| Crystal | Functional | Result |
|---|---|---|
| Al for Si in the film (site 5, with 6 Ti and 2 Si as neighbours) at a contact of amorphous Ti0.50Si0.50 on Si, sample 6 | a tunnelling model on HSE06 + SOC | base-10 logarithm of the contact resistivity in Ω·cm² -8.29 |
| Bi migration along Si³⁺–O–Si⁴⁺ in model C of the Si(110)/SiO2 interface (across site 5, Si–O–Si bond angle 132°) | HSE06 (VASP, on a learned potential's structure, mesh: 2) | E_final − E_initial for the jump -0.510 eV |
| Σ7(123) grain boundary in Mo with S at interstitial site 1 | r²SCAN (CP2K, on a learned potential's structure, mesh ang: 28, transmission mesh ang: 130) | specific resistance 0.988 fΩ m² |
| Σ11(332) grain boundary in Rh, second form, with C in hole 1 and S for its roomy atom and C for its tight atom | r²SCAN | segregation energy per point defect -0.45 eV; grain boundary energy 0.8 J/m2; excess free volume 0.819 Å |
| a-Ti0.50Si0.50/Si interface model 14 with As_Si in plane 2 (site 1, 4 Si in the first shell) | HSE06 + SOC | E_seg relative to the bulk -0.72 eV; change in electron barrier height (ΔΦB,n) -0.100 eV |
| oxygen left on a one-atom-thick palladium overlayer on the (0001) face of ruthenium by an exposure of 30 L to O2 at 400 K | BEEF-vdW (VASP) | adsorption energy of the last O atoms added -0.62 eV; adsorption energy averaged over all adsorbed O atoms -0.61 eV |
| O adlayer on a monolayer Ru film atop Pt on Pd(111) under an imposed strain of +0.8% | the mean of r²SCAN and BEEF-vdW | oxygen adsorption energy (θ = 1/4 ML) -3.19 eV; differential adsorption energy of oxygen on going from 1/4 to 1/2 monolayer -2.65 eV; adsorption energy E_ads of the O added between 1/2 and 1 ML -2.32 eV; energy change ΔE for reversing the order of the top two layers beneath an oxygen adlayer 0.59 eV per atom |
| oxygen on a monolayer of Ag on Au(111) | r²SCAN (VASP, free layers: 2, k points: 12, layers: 4) | oxygen adsorption energy (θ = 1/4 ML) -0.57 eV; adsorption-induced work-function shift ΔΦ at θ = 1/4 ML 1.07 eV |
| a-Pt0.50Si0.50/Si interface model 1 with Sb_Si in plane 4 (site 1, 4 Si in the first shell) | r²SCAN (our DFT code, on VASP's structure) | E_seg relative to the bulk -0.63 eV; change in electron barrier height (ΔΦB,n) -1.089 eV |
| O on Ti(0001) exposed to 100 L O2 at 300 K | kinetic Monte Carlo on r²SCAN (VASP) | Θ(O) 0.75 ML |
| O hop at Si(110)/SiO2 (interface model B, path O–Si⁴⁺–O around site 23, θ(Si–O–Si) = 139°, 128°) | HSE06 (VASP, on relaxed structures, cutoff ev: 600, fock grid: Normal) | migration energy 1.75 eV |
| second configuration of the Cu Σ5(310) GB with interstitial C at site 2 | r²SCAN (our DFT code, on a learned potential's structure, coarse mesh) | segregation energy per point defect -0.14 eV |